Calculated properties

Crystal  Space group  System  Method  Result
ordered Ti2Ni2InSb0.5P0.5  I-4, #82  -  TASK  theoretical band gap 0.59 eV
La6Sn2ON  Fm-3m, #225  -  HSE12s  N(E) within ~0.4 eV of E_F 0.665 states/eV per atom; Hill shear modulus 43.26 GPa; Young's modulus E in the Hill approximation 109.1 GPa; frequency of the highest optical mode at Γ in the computed cell 361.1 cm^-1; excess enthalpy over a mechanical mixture of Pm-3m La3SnO and Pm-3m La3SnN -16.88 meV per atom; Poisson's ratio (Hill) 0.261
Y2InSc3O6  C2/m, #12  -  PBEsol  N(E) within ~0.4 eV of E_F 0.348 states/eV per atom; Hill shear modulus 48.68 GPa; Young's modulus E in the Hill approximation 128.9 GPa; frequency of the highest optical mode at Γ in the computed cell 623.0 cm^-1; excess enthalpy over a mechanical mixture of R-3m YScO2 and R-3m InScO2 26.14 meV per atom; Poisson's ratio (Hill) 0.324
Y2S2Se  Immm, #71  -  r2SCAN  frequency of the lowest Γ-point optical mode (negative values denote imaginary frequencies) 65.22 cm^-1
MnCoPtNi  Pmmm, #47  -1.5% biaxial strain in the (001) plane  MVS  magnetic moment 1.70 μB/atom
Rb2InBiI6  R-3, #148  -  r2SCAN  direction-averaged hole mass m_h (harmonic mean) 0.167 m₀
Zr3Zn  Pmmm  -  r2SCAN  N(E) within ~0.2 eV of E_F 1.045 states/eV per atom; direction-averaged Drude plasma frequency 4.078 eV; mean ρ_0 × λ over crystal directions 11.64 10⁻¹⁶ Ω m²
Y2BiSbSe6  Pm, #6  -  r2SCAN  frequency of the lowest Γ-point optical mode (negative values denote imaginary frequencies) 47.51 cm^-1